First-principles data

At the PBE level, cubic CuLi₂P (Fm3̄m) shows a formation energy of -0.3 eV/atom.

At the PET-OMat-S (machine-learned potential) level, trigonal MoTiN₂ (P3̄m1) shows a lowest optical phonon at the zone centre (negative if imaginary) of 191.6 cm⁻¹.

According to SevenNet-l3i5 (machine-learned potential), orthorhombic Al₆Ru₃Ti (Amm2) (at 20 GPa) has a volume of 13 Å³/atom.

According to PET-OMAD-S (machine-learned potential), orthorhombic AlCu₆Ge (Pmm2) (remark: without LO-TO splitting) has a highest zone-center phonon of 299 cm-1.

At the MACE-MPA-0 (machine-learned potential) level, cubic MoFe (Pm3̄m) shows a longitudinal speed of sound in a polycrystal of 5.078 km/s, a transverse speed of sound in a polycrystal of 1.937 km/s and an elastic Debye temperature of 275.2 K.

According to LDA, hexagonal W₂SSe₃ (P6̄m2) has a calculated band gap of 0.5 eV.

At the revPBE+D3(BJ) level, monoclinic Ga₂SrAs₂ (P2₁/c) (-2% biaxial strain in the (001) plane) (remark: doubtful: the k-points may have missed a band edge, or a crossing of bands) shows a calculated band gap of 1.1 eV.

According to PBEsol, orthorhombic copper gallium oxide (Cmc2₁) (at 5 GPa) (remark: doubtful) has a density of states within about 0.2 eV of the Fermi level of 0.087 states/eV per atom.

At the LDA level, rhombohedral AlInAsSb (R3m) (remark: doubtful: it includes the strain energy of another functional's geometry) shows a formation energy of -0.1 eV/atom.

According to PET-OMat-S+D3(BJ) (machine-learned potential), KHF2 (I4/mcm) (+1.5% uniaxial strain along [100]) has an energy relative to the unstrained cell of 0.365 meV/atom and a uniaxial stress, positive in tension of 0.562 GPa.

According to LDA, rhombohedral antimony (R3̄m) (started as P21/m) (remark: doubtful: it includes the strain energy of another functional's geometry) has an energy relative to the Pm-3m structure of 9.69 meV/atom.

According to r2SCAN, trigonal Sr₃In₃Si₂TaO₁₄ (P321) has a lowest optical phonon at the zone centre (negative if imaginary) of -88.17 cm⁻¹.

At the PBE level, rhombohedral Zn₂Ca₃O₅ (R3̄m) shows a calculated smallest direct gap of 2.760 eV.

According to PBE, tetragonal TaBiBa₂O₆ (P4/mmm) has a lattice constant a of 4.321 Å, a lattice constant c of 8.697 Å, a density of 7.779 g/cm³, a mean distance to the nearest neighbour of 2.271 Å, a shortest distance from O to its first shell of neighbours of 1.936 Å and a longest distance from O to its first shell of neighbours of 2.160 Å.

According to Stillinger-Weber (force field), rhombohedral ZnHg₄Se₅ (R3m) (-1% biaxial strain in the (0001) plane) has a volume of 27 Å³/atom.

At the PBE level, CuZn5Te6 (P3m1) shows a density of states within about 0.4 eV of the Fermi level of 0.234 states/eV per atom.